Computed values

RPBE//r²SCAN+rVV10 predicts that a neutral In atom on Ga's site in H-covered GaN(0001) surface (0.75 ML H coverage, 1.05 nm² surface cell) (remark: r2SCAN+rVV10 missed its lab check) has a segregation energy from the fifth atomic layer to the top atomic layer (a covered site) (negative if favourable) of -0.44 eV, a segregation energy from the fifth atomic layer to the top atomic layer (a threefold site) (negative if favourable) of -0.15 eV and a segregation energy, E(atomic layer 3) − E(atomic layer 5) of -0.04 eV.
r²SCAN gives a Zn atom (bonded to 4 O; 3.51 Å from the defect) at interstitial H (charge -1; as a hydroxyl; nearest metals Ga at 2.3 Å, Zn at 2.5 Å, Zn at 2.5 Å, Zn at 2.5 Å and Ga at 2.6 Å) in a-In–Ga–Zn–O with cation ratio In:Ga:Zn = 4:2:3 (remark: not checked against measurements; a learned potential made the glass; it may ionize in a larger cell; metals trap two of the electrons, and in HSE06 such forms are almost never as stable as charge +1; without the cell's charged background, about 0.2 eV higher per unit of positive charge; with the core hole its sign may differ) a Zn 1s XPS binding energy shift (initial-state approximation) referenced to the mean of all Zn sites in the defect-free film of 0.37 eV and an initial-state contribution to the Zn 1s binding energy shift, referenced to the same atom with no defect present of 0.02 eV.
rev-vdW-DF2//r²SCAN+rVV10 predicts that the reaction [C2H5O]* + Ru(dmbd)(CO)3 → [C2H5O]Ru(dmbd)(CO)2* + CO (Ru(dmbd)(CO)3 = tricarbonyl(2,3-dimethylbutadiene)ruthenium) at a full inhibitor layer of ethanol (bound by EtOH → C2H5O* + ½ H2; 5.7 per nm²) on bare ruthenium(0001) (1.57 nm² surface unit cell) (remark: not checked against measurements; other bonds change too; the separated products may be too high) has an overall reaction energy, separated reactants to separated products of 1.42 eV.
rev-vdW-DF2 predicts that the reaction SiCH3* → CH3* + Si* on Si-terminated PtSi(011) (axes b < a < c) has a transition-state C–Si bond length for the bond being broken of 2.05 angstrom, a ν‡ (magnitude of the imaginary frequency, fixed slab) of 181 cm-1, a q_Bader(ads) at the TS of 0.26 e and an E_ZPE(TS) − E_ZPE(IS) of -0.06 eV.
r²SCAN+rVV10 gives hydroxylated β-Ga2O3(010), with 5.8 terminal OH and 5.8 bridging OH per nm², after replacing 2.9 OH per nm² by F (1.37 nm² cell) an avg. Bader partial charge, added F on 1 Ga of -0.77 e and a d_F-Ga (avg.), added F bound to 1 Ga of 1.818 angstrom.
RPBE predicts that SiH4 adsorbed on bare Rh(111) (coverage 1.01 per nm², reacted: split into SiH (on Rh) and 3 × H (on Rh), 3 Si-H bonds opened) (remark: the same calculation in r2SCAN+rVV10 missed its lab check) has a ΔE_ads, reactive, from the gas phase (exothermic < 0) of -2.68 eV.
transition-state theory on optB88-vdW//r²SCAN+rVV10 predicts that MoCl5 adsorbed on a full inhibitor layer of aniline (bound by aniline → C6H6N* + ½ H2; 4.3 per nm²), less one molecule per cell, on NiAl (110), bare (0.92 nm² surface unit cell) (remark: not checked against measurements; the inhibitors move aside, over an unknown barrier; with estimated vibrations) has an Arrhenius activation energy E_a,des for desorption of the intact molecule, T = 400 °C of 2.12 eV, a base-10 logarithm of the rate constant for desorption of the intact molecule in s⁻¹ at 250 °C of -2.7, a base-10 logarithm of the rate constant for desorption of the intact molecule in s⁻¹ at 400 °C of 1.9 and a base-10 logarithm of the rate constant for desorption of the intact molecule in s⁻¹ at 550 °C of 4.8.
rev-vdW-DF2//r²SCAN+rVV10 gives the etch step (*Ge)2(*GeH)GeH + H2O(g) + H2O(g) → (*Ge)(*GeH)GeH(OH) + *GeH + H2O(g) (H2O breaking the Ge-Ge back bond, with a second H2O as the proton's relay) on (100) germanium with a 2×1 dimer reconstruction and every dimer atom singly H-terminated (1.28 nm² supercell) (remark: r2SCAN+rVV10 missed its lab check on barriers) an activation barrier relative to the adsorbed reactants of 1.77 eV, a transition-state energy relative to the separated reactants of 1.18 eV, a ΔE‡_rev (adsorbed products → TS) of 0.83 eV and a ΔE_overall (maximum of later-state minus earlier-state energy, incl. desorption) of 1.77 eV.
rev-vdW-DF2 gives the band of the antisymmetric deformation of CH3 bonded to Si (6 modes per cell) at the reacting site after the step O-H* + SiMe3Cl → O-SiMe3* + HCl on (0001)-oriented α-Al2O3 with a hydroxylated surface (15.3 bridging OH sites/nm²) (1.4 nm² supercell) (remark: such values missed their lab check in r2SCAN+rVV10; the product may have lower forms) a harmonic vibrational frequency (intensity-weighted average) of 1428 cm-1.
r²SCAN+rVV10 on rev-vdW-DF2 geometries gives an ordered monolayer of the phosphonic acid C11H25O3P (R-PO(OH)2 → RPO3H* + ½ H2, R = undecyl) on (110) face of bare molybdenum (remark: not checked against measurements; a small difference, which magnifies errors) a ΔE_rxn per additional molecule for a coverage change from 3.58 to 4.09 nm⁻² (exothermic if negative) of -4.8 eV and a ΔE_rxn per additional molecule for a coverage change from 4.09 to 4.77 nm⁻² (exothermic if negative) of -4.7 eV.
r²SCAN ΔSCF on r²SCAN+rVV10 geometries gives a C atom (bonded to O and 2 C) of intact adsorbed hexafluoroacetylacetone (enol) on bare m-ZrO2(-111) surface (surface coverage 0.75 nm⁻²) (remark: not checked against measurements; at best metastable, as a reacted form is lower) a BE(C 1s) minus that of C bonded to O and 2 C in H(hfac) gas with non-H neighbors at 1.23, 1.43 and 1.54 Å of -2.56 eV, an initial-state part of the C 1s shift (relative to C bonded to O and 2 C in gaseous Hhfac, 1.23, 1.43 and 1.54 Å from its heavy neighbours) of -1.21 eV and a final-state (screening) part of the C 1s shift (relative to C bonded to O and 2 C in gaseous Hhfac, 1.23, 1.43 and 1.54 Å from its heavy neighbours) of -1.35 eV.
binary-encounter-Bethe (BEB) theory on Hartree-Fock orbitals with an ωB97M-V threshold predicts that gaseous SnH2(NH3) (name: amminedihydridotin) (remark: not checked against measurements) has an electron-impact TICS at 8 eV of 0.115 Å², an electron-impact TICS at 10 eV of 1.01 Å², an electron-impact TICS at 12 eV of 2.07 Å², an electron-impact TICS at 15 eV of 3.55 Å², an electron-impact TICS at 20 eV of 5.44 Å² and an electron-impact TICS at 30 eV of 7.74 Å².
HSE06 ΔSCF on r²SCAN+rVV10 geometries gives a Hf atom (in Cl2HHfO2; bonded to 2 O and 2 Cl, and to 2 O of the surface) of the adsorbed product of the step O-HfCl3* + H2O2 → O-HfCl2(OOH)* + HCl (earlier: HfCl4 binds at O-H and loses Cl as HCl) on α-cristobalite SiO2(101) with 4.9 single silanols per nm² (coverage 0.61 per nm²) (remark: not checked against measurements; the product may have lower forms; less sure for a transition metal in a compound) a Hf 4f7/2 BE shift from Hf with 4 bonded Cl neighbors in HfCl4 vapor of -1.00 eV.
r²SCAN predicts that O vacancy near the amorphous Al2O3/amorphous InGaZn4O7 interface (2.6 Å into the amorphous InGaZn4O7 from interface 2, total charge +1, reaction: H in the O vacancy → the vacancy + H on a nearby anion) (remark: one path at one site in one model; the products have a lower arrangement; not checked against measurements) has a reverse activation energy of 0.48 eV and a total-energy change from initial to final state of 1.16 eV.
HSE06-D3(BJ)//r²SCAN+rVV10 gives the reaction Al* + 3 F* + NH3(g) → Al vacancy + AlF3(NH3)(g) at a top Al atom (originally bonded to 4 F and 2 O) on glassy AlOF (rebuilt surface geometry, in-plane cell area 1.39 nm²) (remark: not checked against measurements; one site of one small amorphous model) an overall reaction energy per atom removed of 3.46 eV.
optB88-vdW//r²SCAN+rVV10 gives the reaction Mo(NtBu)2(NMe2)2 → Mo(NtBu)2(NMe2)* + NMe2* (Mo(NtBu)2(NMe2)2 = bis(tert-butylimido)bis(dimethylamido)molybdenum) at a full inhibitor layer of butylphosphonic acid (bound by BuPO3H2 → PC4H10O3* + ½ H2; 5.6 per nm²), less one molecule per cell, on bare TiN(100) (1.78 nm² cell) (remark: not checked against measurements; from a constrained structure, not a true saddle) a transition-state energy relative to the separated reactants of 6.29 eV, an activation energy from the adsorbed state of 7.35 eV and a ΔE_TS = E_TS(with inhibitor) − E_TS(without inhibitor), best site on each surface of 8.91 eV.